First-principles data

Within DFT-r2SCAN, SnGaPdIrSr (P4/nmm) is found to have a V$_{zz}$ at the Sr nucleus of 2.76 ×10²¹ V/m², an asymmetry parameter η of the Sr EFG tensor of 0.00, an absolute value of the nuclear quadrupole coupling constant of strontium of 20.4 MHz, a highest nuclear quadrupole resonance frequency of strontium of 3.39 MHz, a V$_{zz}$ at the Pd nucleus of 8.20 ×10²¹ V/m² and an asymmetry parameter η of the Pd EFG tensor of 0.00.

Within DFT-r2SCAN, AuCa$_{2}$O$_{2}$Cl (R-3m) is found to have a V$_{zz}$ at the Ca nucleus of 5.67 ×10²¹ V/m², an asymmetry parameter η of the Ca EFG tensor of 0.00, an absolute value of the nuclear quadrupole coupling constant of calcium of 5.60 MHz, a highest nuclear quadrupole resonance frequency of calcium of 1.20 MHz, a V$_{zz}$ at the O nucleus of 9.95 ×10²¹ V/m² and an asymmetry parameter η of the O EFG tensor of 0.00.

Within r2SCAN+rVV10, C$_{10}$H$_{8}$CdCl$_{4}$N$_{2}$ (P2$_{1}$/c) is found to have a V$_{zz}$ at the N nucleus of -7.28 ×10²¹ V/m², an asymmetry parameter η of the N EFG tensor of 0.23, an absolute value of the nuclear quadrupole coupling constant of nitrogen of 3.60 MHz, a highest nuclear quadrupole resonance frequency of nitrogen of 2.90 MHz, a V$_{zz}$ at the Cd nucleus of -5.60 ×10²¹ V/m² and an asymmetry parameter η of the Cd EFG tensor of 0.08.

spinel Mn$_{3}$ZnLi$_{2}$O$_{8}$ was studied in r2SCAN+U, where its V$_{zz}$ at the Zn nucleus equals 2.91 ×10²¹ V/m², its asymmetry parameter η of the Zn EFG tensor equals 0.00, its absolute value of the nuclear quadrupole coupling constant of zinc equals 8.60 MHz, its highest nuclear quadrupole resonance frequency of zinc equals 2.58 MHz, its V$_{zz}$ at the Mn nucleus equals 1.45 ×10²¹ V/m² and its asymmetry parameter η of the Mn EFG tensor equals 0.75.

KAtCl$_{4}$ (I4/mcm) was studied in r2SCAN+rVV10, where its V$_{zz}$ at the Cl nucleus equals 20.9 ×10²¹ V/m², its asymmetry parameter η of the Cl EFG tensor equals 0.02, its absolute value of the nuclear quadrupole coupling constant of chlorine equals 41.3 MHz and its highest nuclear quadrupole resonance frequency of chlorine equals 20.6 MHz.

Ir2ZrSn (P63/mmc) was studied in DFT-r2SCAN, where its V$_{zz}$ at the Zr nucleus equals -2.39 ×10²¹ V/m², its asymmetry parameter η of the Zr EFG tensor equals 0.00, its absolute value of the nuclear quadrupole coupling constant of zirconium equals 10.2 MHz, its highest nuclear quadrupole resonance frequency of zirconium equals 3.05 MHz, its V$_{zz}$ at the Sn nucleus equals 15.1 ×10²¹ V/m² and its asymmetry parameter η of the Sn EFG tensor equals 0.00.

Within DFT-r2SCAN, CuNi$_{6}$Mo$_{2}$ (P4$_{2}$/mnm) is found to have a V$_{zz}$ at the Mo nucleus of -3.29 ×10²¹ V/m², an asymmetry parameter η of the Mo EFG tensor of 0.15, an absolute value of the nuclear quadrupole coupling constant of molybdenum of 1.75 MHz, a highest nuclear quadrupole resonance frequency of molybdenum of 0.522 MHz, a V$_{zz}$ at the Cu nucleus of 0.70 ×10²¹ V/m² and an asymmetry parameter η of the Cu EFG tensor of 0.23.

USrTl$_{2}$S$_{4}$ (P2/m) was studied in r2SCAN+rVV10, where its V$_{zz}$ at the Sr nucleus equals 3.68 ×10²¹ V/m², its asymmetry parameter η of the Sr EFG tensor equals 0.72, its absolute value of the nuclear quadrupole coupling constant of strontium equals 27.1 MHz and its highest nuclear quadrupole resonance frequency of strontium equals 4.32 MHz.

Within DFT-r2SCAN, PdRuLaSi$_{2}$ (I-4m2) is found to have a V$_{zz}$ at the La nucleus of -5.64 ×10²¹ V/m², an asymmetry parameter η of the La EFG tensor of 0.00, an absolute value of the nuclear quadrupole coupling constant of lanthanum of 28.1 MHz, a highest nuclear quadrupole resonance frequency of lanthanum of 6.02 MHz, a V$_{zz}$ at the Ru nucleus of -5.22 ×10²¹ V/m² and an asymmetry parameter η of the Ru EFG tensor of 0.00.

Within DFT-r2SCAN, LaGeBO$_{5}$ stillwellite (P3$_{1}$) is found to have a V$_{zz}$ at the La nucleus of -17.2 ×10²¹ V/m², an asymmetry parameter η of the La EFG tensor of 0.31, an absolute value of the nuclear quadrupole coupling constant of lanthanum of 85.6 MHz, a highest nuclear quadrupole resonance frequency of lanthanum of 18.2 MHz, a V$_{zz}$ at the Ge nucleus of -10.3 ×10²¹ V/m² and an asymmetry parameter η of the Ge EFG tensor of 0.90.

CaSnN2 (I-42d) was studied in DFT-r2SCAN, where its V$_{zz}$ at the Ca nucleus equals 5.51 ×10²¹ V/m², its asymmetry parameter η of the Ca EFG tensor equals 0.00, its absolute value of the nuclear quadrupole coupling constant of calcium equals 5.43 MHz, its highest nuclear quadrupole resonance frequency of calcium equals 1.16 MHz, its V$_{zz}$ at the Sn nucleus equals 8.17 ×10²¹ V/m² and its asymmetry parameter η of the Sn EFG tensor equals 0.00.

RhPbRb$_{2}$Cl$_{8}$ (P-1) was studied in r2SCAN+rVV10, where its V$_{zz}$ at the Rb nucleus equals -2.26 ×10²¹ V/m², its asymmetry parameter η of the Rb EFG tensor equals 0.82, its absolute value of the nuclear quadrupole coupling constant of rubidium equals 7.29 MHz, its highest nuclear quadrupole resonance frequency of rubidium equals 4.04 MHz, its V$_{zz}$ at the Pb nucleus equals -31.4 ×10²¹ V/m² and its asymmetry parameter η of the Pb EFG tensor equals 0.92.

Within DFT-r2SCAN, RhTl$_{2}$CsF$_{6}$ (P2$_{1}$/c) is found to have a V$_{zz}$ at the Rh nucleus of 1.89 ×10²¹ V/m² and an asymmetry parameter η of the Rh EFG tensor of 0.47.

Within r2SCAN+rVV10, Cd2ICl3 (C2/m) is found to have a V$_{zz}$ at the I nucleus of -6.92 ×10²¹ V/m², an asymmetry parameter η of the I EFG tensor of 0.82, an absolute value of the nuclear quadrupole coupling constant of iodine of 115 MHz and a highest nuclear quadrupole resonance frequency of iodine of 31.3 MHz.

KPuCl5 (C2/c, no. 15) was studied in r2SCAN+U, where its V$_{zz}$ at the K nucleus equals -0.42 ×10²¹ V/m², its asymmetry parameter η of the K EFG tensor equals 0.41, its absolute value of the nuclear quadrupole coupling constant of potassium equals 0.616 MHz and its highest nuclear quadrupole resonance frequency of potassium equals 0.317 MHz.

SnMn$_{2}$K$_{3}$Br$_{9}$ (P-3m1) was studied in r2SCAN+U+rVV10, where its V$_{zz}$ at the Mn nucleus equals 0.181 ×10²¹ V/m², its asymmetry parameter η of the Mn EFG tensor equals 0.00, its absolute value of the nuclear quadrupole coupling constant of manganese equals 1.45 MHz, its highest nuclear quadrupole resonance frequency of manganese equals 0.434 MHz, its V$_{zz}$ at the Sn nucleus equals -1.45 ×10²¹ V/m² and its asymmetry parameter η of the Sn EFG tensor equals 0.00.